Calculated properties

When MoF6 adsorbed on a full inhibitor layer of acetylacetone (enol) (bound by Hacac → C5H7O2* + H*; 0.7 per nm²) on amorphous SiO₂ with 4.1 OH/nm² (1.45 nm² supercell) is calculated with transition-state theory on rev-vdW-DF2//r²SCAN+rVV10 (remark: not checked against measurements; one patch of a glass that a learned potential made; the slab has a lower form; with estimated vibrations), the activation energy for molecular desorption from the Arrhenius equation at 400 °C is 0.45 eV, the base-10 logarithm of the rate constant for desorption of the intact molecule in s⁻¹ at 250 °C is 11.0, the base-10 logarithm of the rate constant for desorption of the intact molecule in s⁻¹ at 400 °C is 12.0 and the base-10 logarithm of the rate constant for desorption of the intact molecule in s⁻¹ at 550 °C is 12.6.